Ta2V4Zn3N3 (C2/c)
functional: r2SCAN
Ta 5d orbital occupancy per atom: 3.9
band center ε_5d − EF of occupied Ta states: -3.00 eV
V 3d orbital occupancy per atom: 3.9
band center ε_3d − EF of occupied V states: -2.67 eV
Zn 3d orbital occupancy per atom: 9.9
band center ε_3d − EF of occupied Zn states: -7.57 eV

YMg3Pd (P2_1/m)
functional: r2SCAN
Y 4d orbital occupancy per atom: 2.4
band center ε_4d − EF of occupied Y states: -1.89 eV
Pd 4d orbital occupancy per atom: 9.5
band center ε_4d − EF of occupied Pd states: -3.49 eV

C20H24N2O14Rb2 (P-1)
functional: r²SCAN+rVV10
Rb 4p orbital occupancy per atom: 6.0
occupied Rb 4p band centre relative to the VBM: -8.56 eV
C 2p orbital occupancy per atom: 2.5
occupied C 2p band centre relative to the VBM: -5.02 eV
O 2p orbital occupancy per atom: 4.8
occupied O 2p band centre relative to the VBM: -3.01 eV

CaYbH2Cl2 (P4mm)
functional: r2SCAN
Cl 3p orbital occupancy per atom: 5.5
occupied Cl 3p band centre relative to the VBM: -6.43 eV

K3SrAm2O6 (C2/m)
functional: r2SCAN
O 2p orbital occupancy per atom: 5.0
band center ε_2p − EF of occupied O states: -3.40 eV

C5H7N3 (P212121)
functional: r²SCAN+rVV10
C 2p orbital occupancy per atom: 2.7
occupied C 2p band centre relative to the VBM: -5.61 eV
H 1s orbital occupancy per atom: 0.6
occupied H 1s band centre relative to the VBM: -7.15 eV
N 2p orbital occupancy per atom: 4.0
occupied N 2p band centre relative to the VBM: -5.29 eV

CuRhSe2 (R-3m)
functional: r2SCAN
Cu 3d orbital occupancy per atom: 9.7
occupied Cu 3d band centre relative to the VBM: -2.01 eV
Rh 4d orbital occupancy per atom: 8.0
occupied Rh 4d band centre relative to the VBM: -2.55 eV
Se 4p orbital occupancy per atom: 4.5
occupied Se 4p band centre relative to the VBM: -3.67 eV

FeRu2Ir3 (P21/m)
functional: r2SCAN
Fe 3d orbital occupancy per atom: 6.5
band center ε_3d − EF of occupied Fe states: -3.38 eV
Ru 4d orbital occupancy per atom: 7.2
band center ε_4d − EF of occupied Ru states: -3.26 eV
Ir 5d orbital occupancy per atom: 7.9
band center ε_5d − EF of occupied Ir states: -3.78 eV

MnNiPdGa (F-43m)
functional: r2SCAN
Ga 4s orbital occupancy per atom: 1.3
band center ε_4s − EF of occupied Ga states: -7.47 eV
Ga 4p orbital occupancy per atom: 2.7
band center ε_4p − EF of occupied Ga states: -3.84 eV

Sc12Co5Sn (Immm)
functional: r2SCAN
Sc 3d orbital occupancy per atom: 1.9
band center ε_3d − EF of occupied Sc states: -1.47 eV
Co 3d orbital occupancy per atom: 8.0
band center ε_3d − EF of occupied Co states: -1.91 eV
Sn 5s orbital occupancy per atom: 1.4
band center ε_5s − EF of occupied Sn states: -7.80 eV

CH6CdCl3N3 (Pnma)
functional: r²SCAN+rVV10
Cd 4d orbital occupancy per atom: 10
occupied Cd 4d band centre relative to the VBM: -6.53 eV
C 2p orbital occupancy per atom: 1.8
occupied C 2p band centre relative to the VBM: -5.91 eV
N 2p orbital occupancy per atom: 4.2
occupied N 2p band centre relative to the VBM: -4.71 eV

Mg3ZrAu2 (Pmc2_1)
functional: r2SCAN
Zr 4d orbital occupancy per atom: 3.4
band center ε_4d − EF of occupied Zr states: -1.85 eV
Au 5d orbital occupancy per atom: 9.7
band center ε_5d − EF of occupied Au states: -5.18 eV

Na3LaHo2Se6 (C2/m)
functional: r²SCAN+rVV10
La 5d orbital occupancy per atom: 1.8
La 4f orbital occupancy per atom: 0.2
occupied La 4f band centre relative to the VBM: -0.92 eV
Ho 5d orbital occupancy per atom: 1.8
Se 4p orbital occupancy per atom: 4.9
occupied Se 4p band centre relative to the VBM: -1.51 eV

MgInMoO4 (Imma)
functional: r²SCAN+U
In 5s orbital occupancy per atom: 0.5
occupied In 5s band centre relative to the VBM: -5.76 eV
In 5p orbital occupancy per atom: 0.7
occupied In 5p band centre relative to the VBM: -4.40 eV
Mo 4d orbital occupancy per atom: 4.1
occupied Mo 4d band centre relative to the VBM: -2.42 eV

BaCa3Si10O6N12 (P1)
functional: r2SCAN
N 2p orbital occupancy per atom: 4.6
occupied N 2p band centre relative to the VBM: -3.77 eV

Mg4TaPd15 (P4/mmm)
functional: r2SCAN
Ta 5d orbital occupancy per atom: 3.6
band center ε_5d − EF of occupied Ta states: -3.38 eV
Pd 4d orbital occupancy per atom: 9.4
band center ε_4d − EF of occupied Pd states: -2.70 eV

Ba2InAlTe5 (Cmc2_1)
functional: r²SCAN+rVV10
Ba 5p orbital occupancy per atom: 6.0
occupied Ba 5p band centre relative to the VBM: -12.88 eV
In 5s orbital occupancy per atom: 1.1
occupied In 5s band centre relative to the VBM: -5.48 eV
In 5p orbital occupancy per atom: 1.7
Al 3p orbital occupancy per atom: 1.8

Bi2ZnO4 (C2/m)
functional: r2SCAN
O 2p orbital occupancy per atom: 5.1
occupied O 2p band centre relative to the VBM: -2.75 eV

YZr2Pb (Cmcm)
functional: r2SCAN
Y 4d orbital occupancy per atom: 1.9
band center ε_4d − EF of occupied Y states: -1.85 eV
Zr 4d orbital occupancy per atom: 3.0
band center ε_4d − EF of occupied Zr states: -1.34 eV
Pb 6s orbital occupancy per atom: 1.5
band center ε_6s − EF of occupied Pb states: -8.97 eV

Rb2IrBrCl5 (I4mm)
functional: r²SCAN+rVV10
Rb 4p orbital occupancy per atom: 6.0
band center ε_4p − EF of occupied Rb states: -9.40 eV
Ir 5d orbital occupancy per atom: 7.1
band center ε_5d − EF of occupied Ir states: -2.98 eV
Br 4p orbital occupancy per atom: 5.3
band center ε_4p − EF of occupied Br states: -2.13 eV

K3AgAu2Cl9 (P-3m1)
functional: r²SCAN+rVV10
K 3p orbital occupancy per atom: 6.0
band center ε_3p − EF of occupied K states: -13.25 eV
Ag 4d orbital occupancy per atom: 9.6
band center ε_4d − EF of occupied Ag states: -3.47 eV
Au 5d orbital occupancy per atom: 9.3
band center ε_5d − EF of occupied Au states: -3.95 eV

SrGaSnH (P3m1)
functional: r2SCAN
Sn 5p orbital occupancy per atom: 3.3
occupied Sn 5p band centre relative to the VBM: -2.14 eV
H 1s orbital occupancy per atom: 1.3
occupied H 1s band centre relative to the VBM: -5.05 eV

C4H14Br2N2O (C2/c)
functional: r²SCAN+rVV10
C 2p orbital occupancy per atom: 2.9
occupied C 2p band centre relative to the VBM: -5.55 eV
H 1s orbital occupancy per atom: 0.6
occupied H 1s band centre relative to the VBM: -6.00 eV
O 2p orbital occupancy per atom: 5.0
occupied O 2p band centre relative to the VBM: -3.66 eV

Tl2CuVS4 (Fddd)
functional: r²SCAN+rVV10
Tl 6s orbital occupancy per atom: 1.9
occupied Tl 6s band centre relative to the VBM: -4.27 eV
Tl 6p orbital occupancy per atom: 0.9
Cu 3d orbital occupancy per atom: 9.6
occupied Cu 3d band centre relative to the VBM: -2.26 eV
V 3d orbital occupancy per atom: 3.8